Ba2ZnMoO6 (Fm-3m)
functional: MACE-MPA-0 (machine-learned potential)
volume: 14 A^3/atom